Computed values

| compound | space group | case | functional | remark | result |
|---|---|---|---|---|---|
| borophosphosilicate glass with three B and two P to 14 Si (modelled as Si28B6P4O75) | - | reaction Si-O + NH3 → Si-NH2 + H-O of one molecule with one Si-O bond, at one 1.61 Å bond picked as typical, with the attacked Si bonded to 4 O, and the leaving O to 2 Si at an angle of 150° to the bond | r2SCAN+rVV10 | the glass is a bond-switching model | zero-point energy correction to the transition-state energy relative to the free gas and the empty glass 0.02 eV; change in zero-point energy on reaction (from the free molecule and the empty glass) 0.07 eV |
| β-Si₃N₄ | P6₃/m, hexagonal | C-vacancy pair (CN–VN), charge +1, spin 1/2, on the N site with 3 Si at a mean 1.74 Å and the N site with 3 Si at a mean 1.74 Å, about C1 symmetry, nucleus: C with 3 Si at 1.82 to 1.85 Å, part of the defect and with the most spin | r2SCAN on HSE06 geometries | this charge is never the stable one; in a test radical the isotropic part was over 25% off the all-electron value | carbon-13 contact hyperfine coupling 117 MHz; anisotropic ¹³C HFC A_aniso (A∥ = A_iso + 2A_aniso) 67.2 MHz |